Computed values

compound & symmetry & system & theory & remark & result \\
\hline
Mo3Si & Pm-3n & Ar trapped at a vacancy of Mo, Ar next to 10 Mo and 4 Si, including the vacancy's formation, Ar taken from Ar gas, removed Mo referred to the pure element & r²SCAN & not checked against measurements & heat of solution without zero-point correction 9.10 eV; E$_{sol}$ (with ZPE) 9.15 eV \\
β-Si$_{3}$N$_{4}$(10$\bar{1}$0) with surface densities of 4.5 nm⁻² for NH$_{2}$ and 4.5 nm⁻² for NH & - & band of the antisymmetric Hf-N stretch of N bonded to two C and Hf (mixed with the rock of CH3 bonded to N; one mode per cell) at the reacting site after the step N-H* + Hf(NMe2)4 → N-Hf(NMe2)3* + HNMe2, slab model with a cell area of 1.3 nm² & r²SCAN+rVV10 & such values missed their lab check in r2SCAN+rVV10; the product may have lower forms; less sure, as it couples to atoms that were held & harmonic frequency ω 516 cm^-1; harmonic frequency with H replaced by D 449 cm^-1 \\
theta-Al$_{2}$O$_{3}$ & - & Ga substituting for Al complexed with Mg substituting for Al, charge +1, spin 1, on the Al site with 4 O at a mean 1.77 Å and the Al site with 6 O at a mean 1.93 Å, about C1 symmetry, nucleus: Al with 4 O at 1.73 to 1.83 Å, 3.56 Å from the atom with the most spin & PBEsol on HSE06 geometries & - & ²⁷Al nuclear quadrupole coupling constant (NQCC) 8.14 MHz; spin density integrated over the atom's Voronoi cell -0.002 electrons \\
aluminum at the coincidence-lattice interface of copper (111) with the (0001) face of β-phase Si$_{3}$N$_{4}$ & - & 0.50 nm² of interface per solute atom, surface cell ratio 9:1, relative rotation 0°, residual Si$_{3}$N$_{4}$ strain -0.3% / -0.3% & RPBE & the same calculation in r2SCAN missed its lab check; an idealized interface, with no sites tried inside the Si3N4; the fracture surfaces are metastable; the conductor would break within itself first; holds only for this coverage, as the guest rebuilds the face; includes a transfer of charge that parted faces wouldn't have & Rice-Wang change in work of separation per solute atom, solute on the Si$_{3}$N$_{4}$ fracture surface (negative if embrittling) -0.71 eV \\